Computed values

compound; space group; system; functional; remark; result
MnP-type FeAs; Pnma; at 10 GPa; r2SCAN; doubtful; density of states N(E) averaged over approximately EF ± 0.2 eV 0.087 states/eV per atom
CoPtAgAl; No. 216; constrained to the RuPtAgAl lattice; PBEsol; -; "density of states N(E) averaged over approximately EF ± 0.2 eV 0.966 states/eV per atom; mean Fermi velocity ⟨vF⟩ 3.263 10⁵ m/s; spin polarisation of the electronic states near the Fermi level -53.51 %; highest spin moment of any atom 1.115 μB"
IrPdSi2; No. 31; biaxial ε∥ = +3%, (001) plane; rSCAN; -; density of states N(E) averaged over approximately EF ± 0.2 eV 0.163 states/eV per atom
K2CdHgBr6; No. 123; P = 4.5 GPa; PBEsol; -; density of states N(E) averaged over approximately EF ± 0.2 eV 0.049 states/eV per atom
hcp Fe; P63/mmc; -; LDA; doubtful; "density of states N(E) averaged over approximately EF ± 0.2 eV 1.135 states/eV per atom; mean Fermi velocity ⟨vF⟩ 3.881 10⁵ m/s"
Ti2CN; No. 25; biaxial ε∥ = +2.4%, (100) plane; WC; -; "density of states N(E) averaged over approximately EF ± 0.2 eV 0.774 states/eV per atom; mean Fermi velocity ⟨vF⟩ 2.129 10⁵ m/s"
IrAl3; No. 166; ε = -2.4% along [1-100], all other strain components zero; PBEsol; -; "density of states N(E) averaged over approximately EF ± 0.2 eV 0.378 states/eV per atom; energy relative to the unstrained structure 6.290 meV/atom; uniaxial tensile stress (negative in compression) -5.764 GPa"
MgW; No. 65; biaxial ε∥ = +1.5%, (001) plane; PBEsol; -; "density of states N(E) averaged over approximately EF ± 0.2 eV 0.548 states/eV per atom; mean Fermi velocity ⟨vF⟩ 4.928 10⁵ m/s; energy relative to the unstrained structure 8.763 meV/atom; direction-averaged in-plane stress σip (positive for tension) 5.679 GPa"
Co2Cu2Al; No. 44; ε = -1.5% along [100], all other strain components zero; PBEsol; -; "density of states N(E) averaged over approximately EF ± 0.2 eV 0.647 states/eV per atom; spin polarisation of the electronic states near the Fermi level -40.05 %; highest spin moment of any atom 1.571 μB; energy relative to the unstrained structure 3.053 meV/atom"
costibite CoSbS; Pmn21; at 2.5 GPa; r2SCAN+rVV10; -; density of states N(E) averaged over approximately EF ± 0.2 eV 0.085 states/eV per atom
ε-FeSi-type NiSi; -; -; PBEsol; -; density of states N(E) averaged over approximately EF ± 0.2 eV 0.332 states/eV per atom
InGaNSb; No. 160; -; revPBE+D3; -; "density of states N(E) averaged over approximately EF ± 0.2 eV 0.236 states/eV per atom; mean Fermi velocity ⟨vF⟩ 4.322 10⁵ m/s"